Calculated properties

Co at the coherent Ir(111)/Ru(0001) interface, solute coverage 1 atom per 0.77 nm², 1:1 coincidence cell, 0° rotation, Ru strained 0.5% and 0.5%
functional: r2SCAN
remark: not checked against measurements; an idealized interface, with no sites tried inside the Ru
E_seg at the most favorable segregation site, relative to a substitutional site in bulk Ir (negative if bound): 0.03 eV

Mo segregated at the Σ9 (114)[1-10] symmetric tilt grain boundary in fcc Ir, Ir substitutional site, 0.8 Å off the boundary plane, 1 solute/1.25 nm²
functional: r2SCAN
remark: this method missed its lab check
impurity segregation energy with respect to the substitutional position in bulk Ir (negative = attractive): -0.13 eV

Ni at the Ir(111)/3C-SiC(111) coincidence interface with Si-terminated SiC, 0.77 nm² of interface per solute atom, surface cell ratio 4:3, relative rotation 30°, residual SiC strain 1.9% / 1.9%
functional: RPBE
remark: not checked against measurements; an idealized interface, with no sites tried inside the SiC
E_seg at the most favorable segregation site, relative to a substitutional site in bulk Ir (negative if bound): -0.30 eV

Ru at the coincidence boundary between Ir (111) and hexagonal wurtzite AlN (000-1) terminated by N, 0.77 nm² of interface per solute atom, surface cell ratio 4:3, relative rotation 30°, residual AlN strain 1% / 1%
functional: RPBE
remark: not checked against measurements; an idealized interface, with no sites tried inside the AlN
E_seg at the most favorable segregation site, relative to a substitutional site in bulk Ir (negative if bound): 0.04 eV